{"formula": "(010) 180° domain wall in orthorhombic Pca21 Hf0.5Zr0.5O2", "case": "with the tetragonal pattern kept and the polar layers shifted by half a cell, cations ordered in planes that alternate along c, at +1% biaxial strain across the polar axis", "xc": "HSE06 on r2SCAN+rVV10 geometries", "remark": "not checked against measurements", "DW energy [mJ/m²]": 262.5, "energy barrier for collective wall migration by one step (O remains in its cation tetrahedron) [mJ/m²]": 8.0}
{"formula": "(010) 180° domain wall in orthorhombic Pca21 HfO2", "case": "with the tetragonal pattern kept and the polar layers shifted by half a cell, at +1% biaxial strain across the polar axis", "xc": "LDA on r2SCAN+rVV10 geometries", "remark": "not checked against measurements", "DW energy [mJ/m²]": 389.7, "energy barrier for collective wall migration by one step (O remains in its cation tetrahedron) [mJ/m²]": 69.0}
{"formula": "(110) 180° domain wall in orthorhombic Pca21 ZrO2", "case": "a twin that exchanges a and b, by the operation (b,-a,-c)", "xc": "DFT (r2SCAN)", "remark": "not checked against measurements; the cell's two walls differ", "DW energy [mJ/m²]": 485}